Computed values

rhombohedral Mg2InNbO6 (space group No. 146) by r2SCAN meta-GGA -> powder d_eff 3.44 pm/V, largest second-harmonic generation d coefficient for all-parallel polarisations 6.14 pm/V, Miller coefficient 0.107 pm/V